DFT results

Bi4GeS7 (Cm)
functional: r2SCAN+rVV10
P$_{sp}$: 2.8 μC/cm²
switching energy barrier ΔE (upper limit): 10.3 meV per atom
upper limit on the depth of the polar energy well: -8.4 meV per atom
E$_{nonpolar}$ − E$_{polar}$: -8.4 meV per atom

MoSc$_2$O$_6$ (P4$_2$/mnm), p-type carriers
functional: r2SCAN+SOC
Seebeck coefficient at 900 K and a carrier concentration of 1e+18 cm⁻³: 729 μV K⁻¹
Seebeck coefficient at 900 K and a carrier concentration of 1e+19 cm⁻³: 530 μV K⁻¹
Seebeck coefficient at 900 K and a carrier concentration of 1e+20 cm⁻³: 334 μV K⁻¹
Seebeck coefficient at 900 K and a carrier concentration of 1e+21 cm⁻³: 149 μV K⁻¹

GaInMgTe$_4$ (I$\bar{4}$)
functional: r2SCAN and r2SCAN+rVV10
highest polar LO phonon frequency: 267 cm^-1

HfAl$_2$O$_5$ (Cmcm)
functional: r2SCAN meta-GGA
Fröhlich electron-phonon coupling parameter for holes: 5.76
average LO phonon energy: 50 meV

CsReH$_5$P$_3$O$_{12}$ (P$\bar{1}$)
functional: r2SCAN and HSE06
static dielectric constant: 6.2

Rb2GeSi3O9 (P63/m), at 300 K
functional: r2SCAN meta-GGA
κ$_L$ ∥ a (within one 100 nm grain): 2.5 W m⁻¹ K⁻¹
lattice thermal conductivity κ$_L$ of an individual 100 nm crystallite along the b axis: 2.5 W m⁻¹ K⁻¹
phonon thermal conductivity in the c direction inside one 100 nm grain: 4.2 W m⁻¹ K⁻¹

B2 cadmium monoxide, p-type carriers
functional: HSE06+SOC
Seebeck coefficient at 300 K and a carrier concentration of 1e+18 cm⁻³: 1 μV K⁻¹
Seebeck coefficient at 300 K and a carrier concentration of 1e+19 cm⁻³: 6 μV K⁻¹
Seebeck coefficient at 300 K and a carrier concentration of 1e+20 cm⁻³: 39 μV K⁻¹
Seebeck coefficient at 300 K and a carrier concentration of 1e+21 cm⁻³: 98 μV K⁻¹

CdCuAgSiSe$_4$ (I$\bar{4}$), p-type carriers
functional: r2SCAN+SOC
remark: The undoped crystal's own electrons and holes change the coefficient by 10 μV/K or more up to 10¹⁸ per cm³ at 600 K and up to 10¹⁹ at 900 K, and the second set's often at heavier doping and lower temperature too. Those values, of which some even have their sign reversed, hang on the gap, and on giving electrons and holes the same relaxation time. r2SCAN usually makes a gap too narrow. HSE06 gives these bands a gap of 1.32 eV
largest ratio of power factor to scattering time at 300 K with a thermopower of at least 100 μV/K in magnitude: 20 ×10¹⁰ W/(m K² s)

hollandite-type Ru$_6$BaO$_{12}$, 300 K
functional: r2SCAN meta-GGA
median v$_g$ (heat carriers, highest-κ direction): 1.9 km/s
τ$_{median}$ of heat carriers along the axis of largest κ: 6.7 ps

FeSr$_2$F$_7$ (P2$_1$/c)
functional: r2SCAN+U
√⟨u²⟩ per Cartesian component for Sr at 298 K: 0.087 Å
√⟨u²⟩ per Cartesian component for Fe at 298 K: 0.077 Å
√⟨u²⟩ per Cartesian component for F at 298 K: 0.110 Å

Au$_2$BaSiSe$_3$S (P1)
functional: HSE06+SOC
intrinsic σ/τ at 900 K: 0.00057 ×10¹⁸ per Ω m s

MnMgBi$_2$O$_6$ (R3)
functional: r2SCAN+U and HSE06
highest polar LO phonon frequency: 684 cm^-1

SrNb4O6 (P4/mmm)
functional: r2SCAN meta-GGA
mean atomic volume: 12.8 A^3/atom

BiZnBa$_2$As (P2$_1$/m)
functional: HSE06+SOC
undoped Seebeck coefficient at 300 K in the density-of-states scattering model: 940 μV K⁻¹
undoped Seebeck coefficient at 600 K in the density-of-states scattering model: 472 μV K⁻¹
undoped Seebeck coefficient at 900 K in the density-of-states scattering model: 314 μV K⁻¹

Sc$_3$Cu$_2$CsTe$_6$ (C2/m)
functional: r2SCAN and r2SCAN+rVV10
electronic part of the relative permittivity (ε$_{el}$): 10.6
ε$_{ionic}$: 8.47
n: 3.26
optical anisotropy Δn: 0.329
sub-bandgap reflectance: 0.281
optical polarizability: 63.3 Å³ per formula unit

MoSiP$_3$O$_{11}$ (R$\bar{3}$c)
functional: r2SCAN+U and HSE06
electronic part of the relative permittivity (ε$_{el}$): 2.64
ε$_{ionic}$: 2.29
n: 1.62
optical anisotropy Δn: 0.010
sub-bandgap reflectance: 0.057
optical polarizability: 17.5 Å³ per formula unit